LDA gives GaBSb2 [C2/m] a softest optical mode frequency at q = 0 (negative if unstable) of 69.26 cm⁻¹.
PBEsol predicts that MgGaAlSe4 [I-4] (at 1 GPa) has a softest optical mode frequency at q = 0 (negative if unstable) of 77.68 cm⁻¹, a mean high-frequency relative permittivity of 6.358, a zero-frequency electronic refractive index (directional average) of 2.522 and a birefringence (ne − no) of 0.051.
PET-OMat-S (machine-learned potential) gives Na2Al2SiPb [P4mm] a softest optical mode frequency at q = 0 (negative if unstable) of 64.37 cm⁻¹.
PET-OMat-S (machine-learned potential) gives Co2PdSi6 [P-3m1] a softest optical mode frequency at q = 0 (negative if unstable) of 75.07 cm⁻¹.
optB88-vdW predicts that RuO2 [P42/mnm] (+1% uniaxial strain along [001]) has a softest optical mode frequency at q = 0 (negative if unstable) of 167.1 cm⁻¹.
rigid-ion Morse (force field) predicts that strontium calcium oxide (SrCaO2) [R-3m] (pressure: 4 GPa) has a softest optical mode frequency at q = 0 (negative if unstable) of 176.4 cm⁻¹.
MACE-MPA-0 (machine-learned potential) gives indium aluminum phosphide (In5AlP6) [Cm] a softest optical mode frequency at q = 0 (negative if unstable) of 60.14 cm⁻¹.
r2SCAN gives NbMnCoAl intermetallic [F-43m] ((001) biaxial strain, ε = -0.5%) a softest optical mode frequency at q = 0 (negative if unstable) of 235.8 cm⁻¹.
PET-OMat-S (machine-learned potential) gives hafnium tungsten nitride (HfWN2) [P3m1] a softest optical mode frequency at q = 0 (negative if unstable) of 92.46 cm⁻¹.
SevenNet-0 (machine-learned potential) gives PbSi5C3Ge3 [Cm] a softest optical mode frequency at q = 0 (negative if unstable) of 41.16 cm⁻¹.
optB88-vdW gives Cu2O [Pn-3m] (-1.2% biaxial strain in the (111) plane) a softest optical mode frequency at q = 0 (negative if unstable) of 40.80 cm⁻¹.
PET-OMAD-S (machine-learned potential) predicts that silver cadmium germanide (Ag5CdGe2) [Pmm2] has a softest optical mode frequency at q = 0 (negative if unstable) of 46.37 cm⁻¹.